DFT results

| Compound | Case | Method | Remark | log₁₀ of the net reaction rate per surface site (s⁻¹) at 150 °C, side reactions ignored | log₁₀ of the net reaction rate per surface site (s⁻¹) at 250 °C, side reactions ignored | log₁₀ of the net reaction rate per surface site (s⁻¹) at 350 °C, side reactions ignored |
|---|---|---|---|---|---|---|
| amorphous SiO2 with 4.1 OH per nm² | reaction O-H* + Ru(dmbd)(CO)3 → O-Ru(CO)3(dmbd·H)* (Ru(dmbd)(CO)3 = tricarbonyl(2,3-dimethylbutadiene)ruthenium) at a full inhibitor layer of acetic acid (bound by AcOH + OH* → C2H3O2* + H2O; 3.4 per nm²), 1.45 nm² cell, gas at 10 Pa | transition-state theory on r²SCAN+rVV10 | not checked against measurements; one patch of a glass that a learned potential made; the slab has a lower form; with estimated vibrations | -24.5 | -19.9 | -16.8 |